First-principles data

## Zn6SSe3Te2 (P3m1), neutral Te vacancy (site 2 of 2), 36-atom cell
HSE06@PBE results
theoretical largest energy gap near the Fermi level: 1.379 eV
theoretical energy of the lowest unoccupied state relative to the highest occupied state: 1.379 eV

## MnSe (C2/m), Nᵢ× defect, under +2% of biaxial strain in the (11-20) plane, 36-atom cell
PBEsol results
theoretical largest energy gap near the Fermi level: 0.231 eV
theoretical energy of the lowest unoccupied state relative to the highest occupied state: 0.000 eV
expt.: undoped MnSe (NaCl type, Fm-3m): band gap = 2.5 eV